crystal, space group, system, theory, remark, formation energy [eV]
intermetallic MgPd14In, P4/mmm, "neutral vacancy on the Pd sublattice (site 3 of 5), 32-atom supercell, elemental reference states", r²SCAN, doubtful, 1.44